Computed values

Formula & Space group & System & Functional & Result \\
\hline
VSiC2 & P63mc & -1.5% uniaxial strain along [1-100] & DFT-PBEsol & DOS within ~0.2 eV of EF 0.496 states/eV per atom; ΔE vs. the undeformed cell 2.582 meV atom⁻¹; axial stress under uniaxial loading (tensile positive) -5.058 GPa \\
C6NbTa2Ti3 & P3m1 & - & PET-MAD-S 1.6 (machine-learned potential) & elastic stiffness coefficient c44 200.8 GPa \\
CuNiV & Imm2 & ε_[001] = +3%, uniaxial & DFT-PBEsol & cell parameter a 2.514 Å; b lattice parameter 3.549 Å; c-axis lattice parameter 7.745 Å; crystallographic density Dx 8.323 g/cc; avg. NN distance rNN 2.514 Å; smallest first-neighbour distance of nickel 2.513 Å \\
As2In3Sb & Imm2 & - & DFT-PBEsol & E_form -0.14 eV atom⁻¹ \\
SeTeW & P-6m2 & - & PBE+D3(BJ) & directionally averaged hole effective mass (harmonic mean) 0.585 mₑ \\
MnSe2Zn & Cm & - & DFT-PBEsol & Se-site bond length averaged over the 4 nearest neighbours 2.458 Å \\
Fe2O6PbTi & R3 & at the lattice parameters of PbFe2SnO6 & PW91 & directionally averaged hole effective mass (harmonic mean) 1.824 mₑ; largest local magnetic moment (spin contribution) 3.800 Bohr magnetons \\
SSeZn2 & P-4m2 & - & DFT-PBE & average volume per atom 21.7 Å3/atom \\
B8CoMn & P2/m & under biaxial strain of -1.5% in the (001) plane & DFT-PBE & cell parameter a 4.543 Å; b lattice parameter 2.905 Å; c-axis lattice parameter 5.360 Å; crystallographic density Dx 4.704 g/cc; avg. NN distance rNN 1.778 Å; smallest first-neighbour distance of manganese 2.007 Å \\
CoNiSi6Ti & P3m1 & - & DFT (LDA) & DOS within ~0.2 eV of EF 0.256 states/eV per atom \\
BaO6Sc2Ti & R32 & - & DFT-HSE06 & calculated minimum direct band gap 3.476 eV \\
CoNi7Si4 & P-3m1 & under 20 GPa pressure & DFT-PBE & DOS within ~0.4 eV of EF 0.523 states/eV per atom \\
cubic RbPbBr3 & Pm-3m & - & DFT-PBEsol & average volume per atom 40.3 Å3/atom \\
B3 magnesium monosulfide & - & - & DFT-PBEsol & VRH shear modulus G 18.25 GPa; E_VRH 49.59 GPa; elastic stiffness coefficient c11 71.29 GPa; elastic stiffness coefficient c12 52.03 GPa; elastic stiffness coefficient c44 27.96 GPa \\
O7SSi2Sn2 & Cm & - & DFT-r2SCAN & E_form -1.96 eV atom⁻¹ \\
Hf2ZrVO8 & Cmmm & - & DFT-HSE06 & magnetic moment 0.08 μB per atom \\